When ML GeS (structure type: SnS) (under +2% biaxial strain, relaxed from a polar initial structure) is calculated with r²SCAN (remark: not checked against measurements), the calculated energy gap is 2.16 eV. We ran HSE06-D3(BJ)//r2SCAN+rVV10 on the reaction Zr(C2H5)2* + F* + Zn(C2H5)2(g) → Zr(C2H5)3* + ZnF(C2H5)(g) at a top Zr atom (originally bonded to 6 F) on β-ZrF4(100) (1.54 nm² cell) (remark: not checked against measurements) and found that its reaction energy ΔE for taking up the ligand is 2.29 eV. We ran PBEsol ΔSCF on r2SCAN+rVV10 geometries on a Mg atom (bonded to 4 C, and to 4 Cu of the surface) of intact adsorbed MgCp2 on bare Cu(111) surface (adsorbed at a surface density of 1.14 × 10¹⁴ per cm²) (remark: its lab check passed, but had no case like this; partly dissociated, with a bond stretched by over 18%; its calibration, in a metal, may not carry over; at best metastable, as a reacted form is lower) and found that its Mg 2p3/2 binding energy (referenced to the Fermi level, calibrated to one measured line) is 49.89 eV. We ran B2GP-PLYP-D3(BJ)//ωB97X-D3(BJ) on the gas-phase dissociation BCl3(PH3) → BCl2(PH3) + Cl (remark: not checked against measurements) and found that its 0 K bond dissociation energy is 4.41 eV. When CH$_{2}$NH* dissociation into CH$_{2}$* and NH* on the Hf/N-terminated HfN(100) surface is calculated with harmonic transition-state theory on RPBE//rev-vdW-DF2 (remark: the program warned about an electronic state), the log₁₀ of the forward rate constant k$_{f}$ (s⁻¹) at 200 °C is 0.6, the log₁₀ of the forward rate constant k$_{f}$ (s⁻¹) at 300 °C is 2.8, the log₁₀ of the forward rate constant k$_{f}$ (s⁻¹) at 400 °C is 4.4, the log₁₀(k_−1/s⁻¹), reverse step, per site with θ = 1 for each reacting adsorbate, T = 300 °C is 5.0 and the reactive sticking coefficient at 300 °C (log10) is -1.6. When the exchange reaction SiF$_{4}$(g) + SiH$_{3}$N(CH$_{3}$)$_{2}$(g) → SiF$_{3}$N(CH$_{3}$)$_{2}$(g) + SiH$_{3}$F(g) is calculated with ωB97M-V//ωB97X-D3(BJ) (remark: not checked against measurements), the enthalpy of reaction at 298 K is -15.3 kJ/mol, the molar Gibbs energy change on reaction at 100 °C and a pressure of 1 bar is -18.2 kJ/mol, the molar Gibbs energy change on reaction at 200 °C and a pressure of 1 bar is -18.5 kJ/mol, the molar Gibbs energy change on reaction at 300 °C and a pressure of 1 bar is -18.8 kJ/mol and the molar Gibbs energy change on reaction at 400 °C and a pressure of 1 bar is -19.0 kJ/mol. When the reaction MoO2Cl2 → MoOCl2* + O* (dissociative adsorption) on bare Mo(110) (1.12 nm² cell) is calculated with r2SCAN+rVV10 (remark: not checked against measurements; other bonds change too), the energy change on going from the separated reactants to the product is -5.49 eV. When the elementary step CO$_{2}$* + * → CO* + O* on θ-CuAl$_{2}$(001) with Al termination is calculated with rev-vdW-DF2 (remark: this method missed its lab check; the surface itself rearranges; the saddle is mainly another motion than the bond's breaking), the reaction barrier measured from the adsorbed reactant is 0.45 eV and the transition-state level on the energy profile, with the gas-phase reactant as zero is -0.98 eV. When the N$_{\mathrm{O}}$–W$_{\mathrm{In}}$ complex in ZnGaInO$_{4}$ (space group P2/m) (chemically ordered cations, lowest-energy relaxed structure in each charge state) is calculated with HSE06 (remark: the supercell may bias an open shell's anisotropy; not checked against measurements), the E$_{f}$(strained) − E$_{f}$(unstrained) for q = +1 at E$_{F}$ = E$_{VBM}$, hydrostatic ΔV/V$_{0}$ = -1.5% is 10 meV, the E$_{f}$(strained) − E$_{f}$(unstrained) for q = +1 at E$_{F}$ = E$_{VBM}$, hydrostatic ΔV/V$_{0}$ = +1.5% is -14 meV, the ΔE$_{form}$ (-2% biaxial strain, (001) plane, q = +1, E$_{F}$ at VBM) is -276 meV, the ΔE$_{form}$ (+2% biaxial strain, (001) plane, q = +1, E$_{F}$ at VBM) is 290 meV, the strain-induced shift in formation energy for charge state q = +1 with E$_{F}$ at the valence band maximum, uniaxial stress along [100], ε = -1% is -51 meV and the strain-induced shift in formation energy for charge state q = +1 with E$_{F}$ at the valence band maximum, uniaxial stress along [100], ε = +1% is 48 meV. We ran RPBE on the Σ3 (111)[1-10] symmetric tilt grain boundary in rock-salt TiC (remark: not checked against measurements) and found that its separation energy is 8.15 J/m2. We ran r2SCAN+rVV10 on the reaction HfCpCl3 → Hf(C5H5)Cl2* + Cl* (HfCpCl3 = trichloro(cyclopentadienyl)hafnium) at a full inhibitor layer of aniline (bound by aniline → C6H6N* + ½ H2; 1.9 per nm²), less one molecule per cell, on bare Ru(0001) (1.57 nm² cell) (remark: not checked against measurements; an unconfirmed saddle) and found that its apparent barrier (transition state vs. separated reactants) is -2.73 eV and its shift of the transition-state energy by the inhibitor, inhibited less uninhibited surface, each at its best site is 0.15 eV. When the gas-phase reaction GeF4(thf) → GeF4 + THF (thf: tetrahydrofuran) is calculated with a collision-limit estimate on ωB97M(2)//PBE0-D3(BJ) (remark: not checked against measurements), the log10 of an upper bound on the high-pressure rate constant in s⁻¹ at 200 °C is 11.8 and the log10 of an upper bound on the high-pressure rate constant in s⁻¹ at 300 °C is 12.8. When vacancy-assisted In migration in NiSi (space group Pnma) (substitutional on the Si site, paired with a Si vacancy, b < a < c setting) is calculated with r²SCAN, the Bader atomic charge of indium in the transition-state configuration is 0.61 e, the In magnetic moment at the saddle point is 0.0 Bohr magnetons, the transition-state relaxation volume is 8.1 Å3, the nearest indium-nickel distance at the transition state is 2.43 Å and the nearest indium-silicon distance at the transition state is 2.70 Å. When the reaction In* + 3 F* + 2 SiH4(g) → In vacancy + InH2F(g) + 2 SiH3F(g) at a top In atom (originally bonded to 6 F) on InF$_{3}$(01$\bar{1}$2) surface (lateral cell area of 1.17 nm²) is calculated with ωB97M-V//r2SCAN+rVV10 (remark: r2SCAN+rVV10 missed its lab check on which materials etch), the overall reaction energy per atom removed is 3.04 eV. When WCl$_{6}$ on clean CoSi$_{2}$(111) with a Si-Co-Si trilayer termination (coverage 0.91 × 10¹⁴ cm⁻², molecular state) is calculated with vdW-DF2 (remark: at best metastable, as a reacted form is lower in r2SCAN+rVV10), the minimum Cl-Si distance between adsorbate Cl and surface Si is 2.35 Å. When a C$_{\mathrm{i}}$ center in Si-I (charge 0, C2v symmetry, local vibrational mode: the 2nd highest of 2, mainly a stretch of Si-C) is calculated with r²SCAN, the vibrational frequency in the harmonic approximation is 944 cm-1, the harmonic vibrational frequency (64-site supercell, single k-point) is 940 cm-1, the harmonic vibrational wavenumber after ¹²C → ¹³C isotopic substitution of the defect's C is 917 cm-1 and the harmonic frequency with one ²⁸Si atom 1.73 Å from the defect's C replaced by ³⁰Si is 936 cm-1. We ran optB88-vdW//r2SCAN+rVV10 on Mo(CO)6 adsorbed on a full inhibitor layer of hexafluoroacetylacetone (enol) (bound by Hhfac + NH2* → C5HO2F6* + NH3; 1.7 per nm²), less one molecule per cell, on a-Si$_{3}$N$_{4}$ with 4.3 NH$_{2}$/nm² and 4.3 NH/nm² (lateral cell area: 1.16 nm²) (remark: not checked against measurements; one patch of a glass that a learned potential made; the slab has a lower form) and found that its ΔE$_{ads}$ for the molecularly adsorbed state (negative = stable) is -0.89 eV. We ran ωB97M-V//r2SCAN+rVV10 on InMe3 adsorbed on Ge(100)-(2×1), with one H on each dimer atom (coverage 0.78 per nm², reacted: split into InC2H6 (on Ge) and CH3 (on Ge), 1 In-C bond opened) (remark: not checked against measurements; other products may be lower) and found that its reactive adsorption energy from the gas (negative if exothermic) is -0.93 eV. We ran transition-state theory on optB88-vdW//r2SCAN+rVV10 on the reaction Ru(EtCp)(dmpd) → Ru(EtCp)* + dmpd* (Ru(EtCp)(dmpd) = (2,4-dimethylpentadienyl)(ethylcyclopentadienyl)ruthenium) at a full inhibitor layer of acetylacetone (enol) (bound by Hacac → C5H7O2* + ½ H2; 3.4 per nm²) on clean (100) surface of TiN (1.78 nm² slab cell, gas phase at 10 Pa) (remark: not checked against measurements; a surface atom is drawn up, over an unknown barrier; from a constrained structure, not a true saddle; its electronic state is in doubt; with estimated vibrations) and found that its base-10 logarithm of the unimolecular rate constant from the adsorbed state in s⁻¹ at 250 °C is -52.6. We ran B2GP-PLYP-D3(BJ)//ωB97X-D3(BJ) on the gas-phase dissociative ionization e⁻ + CoCl2(OMe2) → CoCl(OMe2) + Cl⁺ + 2 e⁻ (remark: not checked against measurements; spin-contaminated) and found that its 0 K thermochemical threshold energy is 16.55 eV. We ran BEEF-vdW on rescaled rev-vdW-DF2 geometries on S in place of one Si atom in the top plane of the Si-terminated MnP-type RhSi(011) surface (axes b < a < c) (remark: the same calculation in rev-vdW-DF2 missed its lab check on pure metals; reference state: run without spin, though it may be magnetic) and found that its energy of the impurity at this site relative to the same kind of site 4.2 Å deep (negative means more stable here) is -1.43 eV. When vacancy-assisted Si migration in ZrN (space group Fm$\bar{3}$m) (substitutional on the Zr site, paired with a Zr vacancy, chemical potentials limited by the elemental phases or spontaneous vacancy formation, competing compounds neglected) is calculated with optB86b-vdW on r2SCAN geometries (remark: the same calculation in r2SCAN missed its lab check; diffusion in real samples may be far faster), the Q with thermal equilibrium vacancies (Zr-rich limit) is 6.45 eV and the Q with thermal equilibrium vacancies (N-rich limit) is 3.63 eV. We ran optB88-vdW//r2SCAN+rVV10 on tricarbonyl(trimethylenemethane)ruthenium adsorbed on a full inhibitor layer of 3-hexyne (bound by hexyne → C6H9* + ½ H2; 3.4 per nm²), less one molecule per cell, on pristine Co(0001) (lateral cell area: 1.47 nm²) (remark: not checked against measurements; the reference layer relaxed to a lower form) and found that its ΔE$_{ads}$ for the molecularly adsorbed state (negative = stable) is -0.71 eV. We ran transition-state theory on HSE06-D3(BJ)//r2SCAN+rVV10 on the reaction O-H* + ZrCp(NMe2)3 → O-Zr(NMe2)3* + CpH (ZrCp(NMe2)3 = (cyclopentadienyl)tris(dimethylamido)zirconium) on amorphous SiO$_{2}$ with 4.1×10¹⁴ OH/cm² (1.45 nm² slab cell, gas phase at 10 Pa) (remark: r2SCAN+rVV10 missed its lab check on sticking probabilities; a lower path may exist; includes a surface proton's move; one patch of a glass that a learned potential made; the saddle may be that of another motion; the slab has a lower form; with estimated vibrations) and found that its log10 of the net turnover frequency in s⁻¹ at 150 °C, neglecting competing reactions is -8.7, its log10 of the net turnover frequency in s⁻¹ at 250 °C, neglecting competing reactions is -8.4, its log10 of the net turnover frequency in s⁻¹ at 350 °C, neglecting competing reactions is -8.2 and its log10 of the net turnover frequency in s⁻¹ at 450 °C, neglecting competing reactions is -8.0. We ran RPBE on the Au(fcc)/Ru(hcp) interface with (111)/(0001) orientation (stacking from bottom to top, 13:16 coincidence cell, strain ≤ 1.4%, close-packed rows rotated by 14° from one crystal to the next) (remark: the same calculation in r2SCAN missed its lab check; an idealized interface) and found that its Au/Ru work of adhesion, Au lower and Ru upper is 2.00 J/m2. We ran r²SCAN on the Al vacancy on Al-terminated D023 Al3Zr(112) (ideal surface with the energetically preferred termination) (remark: this method missed its lab check on pure metals' adatoms; a lower path may exist; may include the magnetism of the slab's underside) and found that its E$_{m⊥}$, migration barrier perpendicular to the [$\bar{1}$10] direction is 1.37 eV and its diffusion activation energy normal to [$\bar{1}$10], including the defect formation energy, for the stoichiometric crystal at 300 °C is 2.64 eV. We ran r²SCAN on the Si$_{\mathrm{Hf}}$–O$_{\mathrm{i}}$ complex in ZrHfO$_{4}$ (space group Pc) (polar orthorhombic phase, Hf and Zr in alternate (001) planes, charge 0, C1 symmetry, atom: the defect's Si, with 6 O as neighbours) (remark: the structure may be metastable in r2SCAN) and found that its Einstein wavenumber ν̃_E in the stiffest direction with the remaining atoms held fixed is 587 cm-1, its Einstein wavenumber along the intermediate principal axis (all other atoms fixed) is 464 cm-1 and its lowest vibrational wavenumber from the single-atom partial Hessian (all other atoms frozen) is 393 cm-1. We ran r²SCAN on an O atom (bonded to 1 Ga and 2 Zn; 3.02 Å from the defect) at an O vacancy (charge +2; the missing O was bonded to 2 Ga and 1 Zn; nearest metals Zn at 2.6 Å, Ga at 3.0 Å, Zn at 3.1 Å, Ga at 3.1 Å and In at 3.1 Å) in amorphous indium gallium zinc oxide with an atomic ratio of In:Ga:Zn = 1:1:4 (remark: such values missed their lab check; a learned potential made the glass; includes a lasting rearrangement of the glass) and found that its ¹⁷O C_Q is 5.06 MHz and its η (EFG) is 0.48. We ran HSE06 (relaxed in HSE06) on oxygen vacancy in amorphous In–Ga–Zn–O (In:Ga:Zn = 1:1:2) (162-atom model no. 3, E$_{F}$ = E$_{CBM}$, chemical potential from ½O$_{2}$) (remark: a learned potential made the glass; not checked against measurements) and found that its formation plus migration energy for long-range diffusion, from the lowest-energy site, charge state +2 is 3.71 eV. We ran a collision-limit estimate on PBE0-D3(BJ) on the gas-phase reaction [Hf(SiH3)4]2 → 2 Hf(SiH3)4 (remark: not checked against measurements) and found that its log10 of an upper bound on the high-pressure rate constant in s⁻¹ at 200 °C is -29.2, its log10 of an upper bound on the high-pressure rate constant in s⁻¹ at 300 °C is -19.7 and its log10 of an upper bound on the high-pressure rate constant in s⁻¹ at 400 °C is -13.0. We ran DD-PBE0 on r2SCAN geometries on an extra Ni atom in hydrogenated amorphous silicon nitride (SiN:H) with 20% H (charge +1, mean over cells) (remark: not checked against measurements; the glass is a bond-switching model) and found that its barrier to diffuse 10 Å from its lowest-energy site is 1.50 eV. We ran ωB97X-D3(BJ) on the gas-phase reaction Al(CH$_{3}$)$_{3}$ + HCOOH → Al(HCOO)(CH$_{3}$)$_{2}$ + CH$_{4}$ and found that its new Al–O bond length in the first product is 1.94 Å, its Mayer bond order (MBO) of the newly formed Al–O bond in the first product is 1.17, its first product's Hirshfeld charge on aluminum is 0.56 e, its H-C distance (new bond, second product) is 1.10 Å and its BO_Mayer(H–C) of the new bond in product 2 is 1.00.